Computed values

At the HSE06 + Boltzmann transport with a constant mean free path level, Pt5Se4 (space group P21/c) (r2SCAN structure, axes b < a < c) (remark: the same calculation in r2SCAN missed its lab check) shows an orientationally averaged weak-field ordinary Hall coefficient at 295 K of 1.49 ×10⁻¹⁰ m³/C.